First-principles data

When the gas-phase proton-transfer reaction MoHCl4 + H2 → MoH2Cl3 + HCl is calculated with ωB97X-D3(BJ), the d(Mo-Cl) for the reacting bond of reactant 1 is 2.26 angstrom, the Mayer bond index for the Mo-Cl bond that reacts in the first reactant is 1.12, the Hirshfeld charge q_Mo in reactant 1 is 0.61 e, the H–H distance of the second reactant's reacting bond is 0.76 angstrom and the H-H Mayer bond order (reacting bond, second reactant) is 1.00.
When the precursor complex in the gas-phase ligand metathesis of MoH3Cl with AlH3 giving MoH4 and AlH2Cl (triplet spin state) is calculated with ωB97X-D3(BJ), the r_Mo–Cl (bond cleaved in the reaction) is 2.28 angstrom, the Mo–Cl Mayer BO (bond cleaved in the reaction) is 1.00, the r_Al–H (bond cleaved in the reaction) is 1.75 angstrom, the Al–H Mayer BO (bond cleaved in the reaction) is 0.43, the Mo-H bond distance (bond that forms during the reaction) is 1.80 angstrom and the Mayer bond order for the molybdenum–hydrogen bond established in the course of the reaction is 0.52.
When MoOCl3 + SiH2Cl2 → MoO(SiHCl2)Cl2 + HCl (silylation, gas phase) is calculated with ωB97X-D3(BJ), the d(Mo-Cl) for the reacting bond of reactant 1 is 2.24 angstrom, the Mayer bond index for the Mo-Cl bond that reacts in the first reactant is 1.09, the Hirshfeld charge q_Mo in reactant 1 is 0.76 e, the H–Si interatomic distance for the bond undergoing reaction in the second reactant is 1.47 angstrom and the Mayer bond order of the reacting H-Si bond in the second reactant is 0.94.
When the gas-phase proton-transfer reaction Mo(NH2)3Cl + NH3 → Mo(NH2)4 + HCl is calculated with ωB97X-D3(BJ), the d(Mo-Cl) for the reacting bond of reactant 1 is 2.32 angstrom, the Mayer bond index for the Mo-Cl bond that reacts in the first reactant is 0.97, the Hirshfeld charge q_Mo in reactant 1 is 0.70 e, the H–N interatomic distance for the bond undergoing reaction in the second reactant is 1.01 angstrom and the Mayer bond order of the reacting H-N bond in the second reactant is 1.00.
When the gas-phase abstraction Mo((CH3)3CN)2Cl2 + CH3 → Mo((CH3)3CN)2Cl + CH3Cl is calculated with ωB97X-D3(BJ), the d(Mo-Cl) for the reacting bond of reactant 1 is 2.29 angstrom, the Mayer bond index for the Mo-Cl bond that reacts in the first reactant is 0.93 and the Hirshfeld charge q_Mo in reactant 1 is 0.70 e.
When the gas-phase protolysis MoH2(EtCp)2 + HCl → MoH2(EtCp)Cl + EtCpH (EtCpH: 1-ethylcyclopentadiene) is calculated with ωB97X-D3(BJ), the Mo-Cl distance (new bond, first product) is 2.25 angstrom, the Mo-Cl Mayer BO (bond formed, product 1) is 0.99, the q_Hirshfeld(Mo) in product 1 is 0.41 e, the length of the newly formed H–C bond in the second product is 1.11 angstrom and the Mayer bond index for the H-C bond formed in the second product is 0.92.
We ran ωB97X-D3(BJ) on the activated complex in the gas-phase protolytic reaction between MoCl3F and HF that yields MoCl2F2 and HCl (triplet pathway) and found that its breaking Mo–Cl bond length is 2.44 angstrom, its Mayer bond order of the breaking Mo–Cl bond is 0.73, its breaking H–F bond length is 1.01 angstrom, its Mayer bond order of the breaking H–F bond is 0.71, its length of the developing molybdenum–fluorine bond is 2.16 angstrom and its Mayer's bond order for the nascent molybdenum-fluorine bond is 0.35.
We ran ωB97X-D3(BJ) on the gas-phase proton-transfer reaction Mo(CH3O)2Cl2 + CH3OH → Mo(CH3O)3Cl + HCl and found that its d(Mo-Cl) for the reacting bond of reactant 1 is 2.28 angstrom, its Mayer bond index for the Mo-Cl bond that reacts in the first reactant is 1.02, its Hirshfeld charge q_Mo in reactant 1 is 0.74 e, its H–O interatomic distance for the bond undergoing reaction in the second reactant is 0.96 angstrom and its Mayer bond order of the reacting H-O bond in the second reactant is 0.98.
When the gas-phase reactant complex for MoOCl4 + SiH3OSiOSiH3 → MoO(SiCl(OSiH3)2)Cl3 (singlet; second reactant: a molecular model of a twofold Si, which is a silylene; surface modeled: silica) is calculated with ωB97X-D3(BJ), the r_Mo–Cl (bond cleaved in the reaction) is 2.31 angstrom, the Mo–Cl Mayer BO (bond cleaved in the reaction) is 1.05, the Mo-Si bond distance (bond that forms during the reaction) is 2.83 angstrom, the Mayer bond order for the molybdenum–silicon bond established in the course of the reaction is 0.52, the Si-Cl bond distance (bond that forms during the reaction) is 3.26 angstrom and the Mayer bond order for the silicon–chlorine bond established in the course of the reaction is 0.00.